Calculated properties

Calculations on KRbNaInF6 (space group F-43m, no. 216) with PBEsol+D3 yield a Hill-averaged shear modulus GH of 25.59 GPa, a Hill-averaged Young's modulus of 65.69 GPa, an ω_max(Γ) of the simulation cell of 517.4 cm^-1, a Poisson's ratio from the Hill-averaged bulk and shear moduli of 0.284, a polycrystalline longitudinal sound velocity of 4.610 km s⁻¹ and a transverse acoustic velocity vT in polycrystalline form of 2.534 km s⁻¹.
With MACE-MPA-0 (machine-learned potential), we obtain for Sc3RhNi2 (space group P4/mmm, no. 123) a Hill-averaged shear modulus GH of 46.82 GPa, a Hill-averaged Young's modulus of 123.7 GPa, an elastic stiffness c11 of 190.2 GPa, an elastic stiffness c12 of 76.95 GPa, an elastic stiffness c13 of 78.87 GPa and an elastic stiffness c33 of 186.6 GPa.
With PET-MAD-S 1.6 (machine-learned potential), we obtain for HfVCSi (space group Pmn2_1, no. 31) a Hill-averaged shear modulus GH of 99.41 GPa, a Hill-averaged Young's modulus of 245.6 GPa, a Poisson's ratio from the Hill-averaged bulk and shear moduli of 0.235, a polycrystalline longitudinal sound velocity of 5.916 km s⁻¹, a transverse acoustic velocity vT in polycrystalline form of 3.481 km s⁻¹ and a θD^el of 480.7 K.
With PET-OMAD-S (machine-learned potential), we obtain for Mg4ZnAl (space group I422, no. 97) a Hill-averaged shear modulus GH of 17.78 GPa, a Hill-averaged Young's modulus of 47.21 GPa, an elastic stiffness c11 of 61.68 GPa, an elastic stiffness c12 of 41.76 GPa, an elastic stiffness c13 of 29.67 GPa and an elastic stiffness c33 of 85.19 GPa.